How well do first-principles methods describe KMo3Te3 (P63/m)?

Lattice constant a: calculated: PBEsol 9.568 Å; LDA 9.391 Å | lab: 9.597 Å; 9.6 Å
Lattice constant c: calculated: LDA 4.534 Å; r2SCAN 4.601 Å; PBEsol 4.562 Å | lab: 4.6 Å